Simulation summary

Calculations on Si on Hf's site next to a vacancy of O in HfO2 in Pca21 (charge -3, spin 1/2, on the O site with 3 Hf at a mean 2.10 Å, about C1 symmetry, nucleus: O with 1 Si at 1.79 Å and 2 Hf at 2.08 to 2.11 Å, 1.79 Å from the atom with the most spin) with DFT-HSE06 (remark: the electron may be partly the host's own) yield a ¹⁷O isotropic hyperfine coupling constant of -26.0 MHz, a ¹⁷O anisotropic hfi parameter (A∥ − a)/2 of -3.51 MHz, a ¹⁷O nuclear quadrupole coupling e²Qq/h of -3.18 MHz, a η_Q of 0.66, a net unpaired spin inside the atomic Voronoi polyhedron of 0.025 electrons and a PAW-sphere s spin population of the atom of 0.003 electrons. With DFT-HSE06, we obtain for N on O's site next to Si on Al's site in α-Al2O3 in R-3c (charge -1, spin 1/2, about C1 symmetry, nucleus: O with 1 Si at 1.76 Å and 3 Al at 1.88 to 2.07 Å, 1.76 Å from the atom with the most spin, mean of 2 alike) (remark: this charge is never the stable one) a ¹⁷O isotropic hyperfine coupling constant of -102 MHz, a ¹⁷O anisotropic hfi parameter (A∥ − a)/2 of -7.88 MHz, a net unpaired spin inside the atomic Voronoi polyhedron of 0.057 electrons, a PAW-sphere s spin population of the atom of 0.011 electrons and a p-orbital spin population in the atom's PAW sphere of 0.033 electrons.